First-principles data

formula & symmetry & system & method & theoretical VBM–CBM gap [eV] \\
\hline
PtNi5 intermetallic & P4/mmm, No. 123 & - & HSE & 0.00 \\
(010)-oriented As4 Ga4 In1 Sb1 surface & Imm2, No. 44 & 8.3 Å film & HSE12 & 1.57 \\